DFT results

## rhombohedral Pd3Au3Ag3InSn5 (R3, no. 146)
r²SCAN+SOC results
remark: doubtful: it includes the strain energy of another functional's geometry
E_f: -0.13 eV per atom

## CuNiIrS4 (Imma)
PBEsol+DMFT results
largest lasting magnetic moment of any d shell in the paramagnetic regime: 0.129 μB
maximum instantaneous local moment of a d shell: 1.123 μB

## tetragonal Ca2Pt2Pd2P3 (100) (I-4m2, no. 119), 6.1 Å thick film
optB88-vdW results
remark: doubtful: it includes the strain energy of another functional's geometry
surface energy σ: 1.38 J/m^2

## Mg2PtGaO6 (R3)
r2SCAN results
lattice parameter a: 5.105 Å
c-axis length: 13.57 Å

## orthorhombic Ca3Mg2In2 (010) (Immm, no. 71), 10.0 Å thick film
r2SCAN results
electron work function: 3.53 eV

## rhombohedral Cu2ZnO4 (R3m, no. 160)
PBEsol+DMFT results
largest lasting magnetic moment of any d shell in the paramagnetic regime: 0.345 μB
maximum instantaneous local moment of a d shell: 0.994 μB

## tetragonal Ba2PdCu3Sb4 (P-4m2, no. 115), neutral point defect V_Ba, 30-site supercell
SG4 results
average DOS within approximately ±0.4 eV of the Fermi level: 0.443 states/eV per atom

## rhombohedral Co3Sn2 (R-3m, no. 166)
PBEsol+DMFT results
largest lasting magnetic moment of any d shell in the paramagnetic regime: 0.545 μB
maximum instantaneous local moment of a d shell: 1.496 μB

## tetragonal Ca2ZnSn (P4/mmm, no. 123), neutral point defect V_Ca, 32-atom supercell, referenced to the pure elements
SevenNet-l3i5 (machine-learned potential) results
formation enthalpy: 1.57 eV

## BaRhGe3 (I4mm), (100) surface, 11.3 Å film
HSE06 results
electron work function: 3.55 eV

## tetragonal BeCdSe2 (I-42d, no. 122), neutral point defect Li_i, 32-atom supercell, referenced to the pure elements
HSE06 results
remark: doubtful: it includes the strain energy of another functional's geometry
formation enthalpy: 1.11 eV

## hexagonal Ga2O3 (P6_3/mmc, no. 194), neutral point defect Ar_i, 40-site supercell
HSE06 results
largest host-atom relaxation distance: 1.163 Å

## tetragonal Au5Cu (110) (P4/mmm, no. 123), 6.1 Å thick film
EAM (force field) results
surface energy σ: 1.28 J/m^2

## tetragonal Ba5Ga (110) (P4/mmm, no. 123), 5.8 Å thick film
rVV10 results
theoretical band gap: 0.00 eV

## tetragonal MnFeSn4 (100) (I422, no. 97), 12.9 Å thick film
HSE06 results
remark: doubtful: it includes the strain energy of another functional's geometry
surface energy σ: 0.81 J/m^2

## HfPtGe (P-62m)
SevenNet-l3i5 (machine-learned potential) results
average volume per atom: 17.3 Å³/atom

## tetragonal Ca2Mg3InZn8 (P-4m2, no. 115)
PET-MAD-S 1.6 (machine-learned potential) results
average volume per atom: 19.0 Å³/atom

## rhombohedral Ag3Zn2Al6 (R-3m, no. 166)
AM05 results
average DOS within approximately ±0.4 eV of the Fermi level: 0.333 states/eV per atom

## rhombohedral W3Mo3RuIr (R3, no. 146), point defect Pt_Ir, on 1 of 4 sublattice sites
r2SCAN results
average DOS within approximately ±0.4 eV of the Fermi level: 0.955 states/eV per atom

## hexagonal Hf5GaSb3 (P6_3/mcm, no. 193), point defect Pb_Sb, on 1 of 12 sublattice sites
r2SCAN results
lattice parameter a: 8.593 Å
c-axis length: 5.770 Å
average distance from the impurity site to the 13 nearest atoms: 3.190 Å
relative change in volume per atom: 0.403 %

## trigonal SnP2O6F2 (P-3, no. 147), ultrathin sheet, 2L
LDA results
E_vac − E_CBM: 4.22 eV

## cubic ordered Mg0.75Cd0.25Se (P-43m, no. 215), point defect Cu_Cd, on 1 of 8 sublattice sites
r2SCAN results
remark: doubtful: the run may have ended in a false, metastable or unconverged electronic or spin state
theoretical max. energy gap near EF: 2.244 eV
theoretical highest occupied to lowest unoccupied eigenvalue gap: 0.000 eV

## monoclinic Sc4AsTe4 (010) (C2/m, no. 12), 6.0 Å thick film
HSE06 results
average DOS within approximately ±0.2 eV of the Fermi level: 0.295 states/eV per atom

## Ti2CoCu (Fm-3m), Cd substituting for Cu, 1 in 8
AM05 results
remark: doubtful: it includes the strain energy of another functional's geometry
substitution energy E_sub: 1.06 eV

## wurtzite ZnTe (P63mc), Fe substituting for Zn, 25% Fe
PBEsol+SOC results
remark: doubtful: the moment doesn't fit the electron count, so bands are partly filled on this k-mesh
total spin magnetic moment of the cell: 3.602 μB
largest atomic spin magnetic moment: 3.094 μB
largest absolute orbital contribution to an atom's magnetic moment: 0.299 μB

## tetragonal TiNi4 (I4/m, no. 87)
MEAM (force field) results
remark: without LO-TO splitting
ω_max(Γ): 303 cm⁻¹

## trigonal Sr2TiMnSe6 (P-3m1, no. 164)
PBEsol results
calculated density: 5.371 g cm⁻³
average nearest-neighbour interatomic distance: 2.625 Å
lattice parameter a: 6.802 Å
c-axis length: 5.802 Å
mean Sr–neighbor distance (12 nearest neighbors): 3.437 Å

## In5S8 (I-4m2), neutral S vacancy (3-fold site), 26-atom cell
r2SCAN results
average DOS within approximately ±0.4 eV of the Fermi level: 0.021 states/eV per atom

## Pt3Ni5Ge3Si5 (Cm), Co substituting for Ni (next to 3 Ge, 3 Ni, 1 Pt and 3 Si), 1 in 10
r2SCAN results
substitution energy E_sub: 0.03 eV

## monoclinic IrCo2 (001) (C2/m, no. 12), 17.5 Å thick film
PBEsol results
electron work function: 5.36 eV

## delafossite YCuO2 (R-3m), In substituting for Cu, 1 in 13
r2SCAN results
substitution energy E_sub: 0.51 eV

## monoclinic TaIrO4 (100) (C2/m, no. 12), 5.9 Å thick film
MS0 results
valence band maximum below the vacuum level: 6.48 eV